A Zn atom (neighbours O at 1.94, 1.94, 1.99 and 2.05 Å; H at 2.13 Å; nearest metal Zn at 2.81 Å; 2.13 Å from the defect) at interstitial H (charge 0; as H on metal; nearest metals Zn at 1.8 Å, Zn at 2.1 Å, In at 2.6 Å, Zn at 2.8 Å and In at 3.1 Å) in melt-quenched amorphous InGaZnO4 (quench rate 3 K/ps) was studied in DFT-r2SCAN (remark: a learned potential made the glass; the structure isn't a minimum in HSE06; the isotropic part lacks core polarization; this form is never the stable one in HSE06), where its zinc-67 isotropic hyperfine constant equals -26.8 MHz, its ⁶⁷Zn hyperfine principal value (smallest in magnitude) equals -22.8 MHz, its ⁶⁷Zn hyperfine tensor eigenvalue of second-largest magnitude equals -27.6 MHz and its ⁶⁷Zn hyperfine coupling A_zz (largest-magnitude principal value) equals -30.0 MHz.